Simulation summary

organosilicate glass (SiCOH) with 25% of its bridges as Si-CH₂-Si (Si₃₂C₁₆O₄₈H₃₂ model), reaction Si-C + HBr → Si-Br + H-C of one molecule with one Si-C bond, single site chosen for a low-energy transition state: bond length 1.87 Å, Si under attack with 2 O and 2 C neighbors, departing C with 2 H and 2 Si neighbors and angles to the bond of 109°, 110° and 111° by r²SCAN+rVV10 (remark: barely checked against measurements; the glass is a bond-switching model; probably about 0.2 eV too low, to judge by coupled cluster on molecules; the highest of 2 saddles) → ΔE‡ (relative to the separated gas molecule and glass) 0.88 eV, ETS − E(lowest state of the molecule beside the bond) 1.39 eV
wurtzite GaN [P6₃mc, #186], Al–N complex (Al_{Ga}–Nᵢ), charge +3, atom: N with 1 N at 1.14 Å and 1 Al at 1.92 Å, part of the defect by DFT (r2SCAN) → ground-state q_Bader(N) -0.24 e
amorphous In-Ga-Zn oxide (In:Ga:Zn = 2:1:1), O atom (bonded to 1 In, 1 Ga and 1 Zn; 3.36 Å from the defect) at an O vacancy (charge 0; the missing O was bonded to 1 In and 2 Ga; nearest metals In at 1.6 Å, Ga at 1.7 Å, Ga at 2.2 Å, Zn at 3.4 Å and Zn at 3.5 Å) by DFT (r2SCAN) (remark: not checked against measurements; a learned potential made the glass; with the core hole its sign may differ) → initial-state chemical shift of the O 1s binding energy from its mean in the defect-free film -0.31 eV, initial-state O 1s core-level shift (CLS) from the same atom's binding energy in the pristine structure -0.22 eV
I loss from TiI₄* to form TiI₃* and I* on the Si-terminated (111) facet of C54-type TiSi₂ already bearing 17.6 H adatoms per nm², cell cross-section 1.36 nm^2 by rev-vdW-DF2 (remark: this method missed its lab check on clean surfaces' barriers; the layer has a lower arrangement that the search missed; the saddle has no imaginary mode on a rigid slab; the surface itself rearranges; the layer rearranges into a lower form than its reference; the search may have missed a lower arrangement of the layer; may include a further rebuilding of the surface; it binds differently on the clean surface; the clean surface's value is doubtful) → ΔETS relative to the clean surface (gas-phase reference for both) 1.59 eV
the reaction CH3CH2OH* → CH2CH2OH* + H* on Mo(110) precovered with 1.1 PhMe per nm², 1.75 nm² cell by RPBE//rev-vdW-DF2 (remark: the clean surface's cell may differ in width) → ΔETS relative to the clean surface (gas-phase reference for both) 0.12 eV
otherwise unpassivated InN(11-20) surface, reaction H2(g) + C2H5* → H* + C2H6(g) (exchange with a surface group; the molecule's H atom bonds to the surface group's C atom, and the rest of the molecule stays on the surface) at a surface In atom, H on an adjacent N, 1.40 nm² surface cell by HSE06-D3(BJ)//r²SCAN+rVV10 (remark: not checked against measurements) → adsorption energy before reaction (negative if bound) -0.17 eV, overall reaction energy, from separated reactants to separated products -0.16 eV, reaction energy to the adsorbed product state, referenced to the separated reactants, before desorption -0.61 eV, product desorption energy 0.44 eV
clean Co(0001) surface, C atom (bonded to 2 H, C and Al; C-C 1.53 Å, C-Al 1.98 Å) of intact adsorbed AlEt3, surface coverage 1.19 nm⁻² by PBEsol ΔSCF on r²SCAN+rVV10 geometries (remark: not checked against measurements; partly dissociated, with a bond stretched by over 18%; at best metastable, as a reacted form is lower) → core-level C 1s binding-energy shift (relative to C bonded to 2 H, C and Al in gaseous AlEt3, after adding the adsorbate-free surface's work function) -0.92 eV
MgAl₂O₄ spinel, Pd at an interstitial site (Pdᵢ) by DFT (r2SCAN) (remark: the guest may have taken a host atom's site) → nearest-neighbour distance dNN of Pd (neighbour: O), charge +4 1.98 Å
the aqueous oxidation of the Ge-Ge bond of GeH2(GeH3)-GeH3 (a cluster model of germanium) by HO2⁻, 1 further explicit water, etchant at 1 mol/L, one-step oxidation by ωB97M-V/SMD//B3LYP-D4 (remark: this method missed its lab check; with so few waters the separated reactants lie too high, so the etchant seems too reactive) → Eel(reactant complex) − Eel(separated reactants) -19.0 kJ mol⁻¹, electronic energy of the transition state relative to the separated reactants (2 Ge-O bonds form, Ge-Ge breaks and O-O breaks) 65.1 kJ/mol, product complex (PC) electronic energy relative to infinitely separated reactants -370.3 kJ mol⁻¹
hydroxylated monoclinic HfO₂ (-111) with terminal and bridging OH densities of 2.3 and 2.3 nm⁻² respectively, reaction O-H* + ZrI4 → O-ZrI3* + HI (first ligand exchange), slab area 1.31 nm² per cell by r²SCAN+rVV10 (remark: this method missed its lab check on barriers; other bonds change too) → forward barrier relative to the initial state of the path 1.14 eV, saddle-point energy relative to the reactant asymptote -1.70 eV, barrier for the reverse step from an intermediate 1.43 eV, overall energy barrier including desorption (largest rise from any state to a subsequent one) 1.36 eV
bare Ru(0001), band of the symmetric W-F stretch of F bonded to Ru and W (one mode per cell) at the reacting site after the step WF6 → WF5* + F*, 1.0 nm² cell by rev-vdW-DF2 (remark: the product may have lower forms) → average interatomic distance in the bonds that stretch 1.984 Å
aqueous cleavage of the Ge-O bond of Ge(GeH3)3-OH (a cluster model of germanium) by HF2⁻, 3 additional explicit water molecules, 1 M etchant, associative mechanism by ωB97M-V/SMD//B3LYP-D4 (remark: this method missed its lab check; no saddle was found, so a constrained structure stands in for it) → electronic energy change from the separated reactants to the first transition state (forming the Ge-F bond) -21.0 kJ mol⁻¹, electronic energy of TS3 (Ge-O bond cleavage) relative to the separated reactants -42.7 kJ mol⁻¹